Computed values

T2-MgAl2C2 (space group P-3m1) by AFQMC on cohesion (against r²SCAN) -> AFQMC correction to E_coh -0.05 eV atom⁻¹